Calculated properties

| Compound | Functional | Remark | Result |
|---|---|---|---|
| rutile RuO2(101)/orthorhombic BaMgF4(010) stack | r²SCAN+rVV10 with HSE06 band edges | this method failed a lab check: a barrier's change between two metals on one substrate | ΦBn 4.35 eV; ΦBp 5.11 eV |
| C2/m Ni3Sn4(100) on Pnma LaBO3(100) | r²SCAN+rVV10 with HSE06 band edges | this method failed a lab check: a barrier's change between two metals on one substrate | ΦBn 2.81 eV; ΦBp 3.92 eV |
| cubic NiMnSb(100)/monoclinic Ag2SiS3(001) stack | r²SCAN+rVV10 with HSE06 band edges | this method failed a lab check: a barrier's change between two metals on one substrate | ΦBn 1.09 eV; ΦBp 1.42 eV |
| AgSbO3/Ca0.5Pb0.5Sn0.5Ti0.5O3 heterojunction (substrate: BiAl0.75Sc0.25O3(001)) | a dielectric-dependent hybrid with spin–orbit coupling | this method failed a lab check: barrier for electrons | conduction band step from AgSbO3 to Ca0.5Pb0.5Sn0.5Ti0.5O3 2.881 eV |